DFT results

Within RPBE, YIr2Si2 (space group I4/mmm) is found to have a density of electronic states g(E) within roughly 0.4 eV on either side of the Fermi level of 0.322 states/eV per atom.

CsYAg8 (space group C2/m) was studied in PBE (remark: doubtful), where its density of electronic states g(E) within roughly 0.2 eV on either side of the Fermi level equals 0.375 states/eV per atom.

Within LDA, HfMoCO (space group P3m1, no. 156) is found to have a unit-cell parameter a of 2.943 Å and a c-axis lattice parameter of 5.838 Å.

Within PBEsol, VCo4Ni3Si4 (space group Pm) is found to have a unit-cell parameter a of 4.921 Å, a unit-cell parameter b of 3.652 Å and a c-axis lattice parameter of 7.171 Å.